Computed values

Calculations on the reaction O-[C3H9Si]* + MoO2Cl2 → O-MoO2Cl* + [C3H9Si]Cl at a full inhibitor layer of (dimethylamino)trimethylsilane (bound by SiMe3(NMe2) + H* → SiC3H9* + C2H7N; 3.1 per nm²) on monoclinic HfO$_{2}$(-111) hydroxylated to 2.3 OH/nm² at terminal sites and 2.3 OH/nm² at bridging sites (1.31 nm² cell) with rev-vdW-DF2//r2SCAN+rVV10 (remark: not checked against measurements; an unconfirmed saddle) yield an E$_{TS}$ relative to the separated reactants of 0.68 eV and a surface reaction barrier starting from the adsorbed state of 0.96 eV.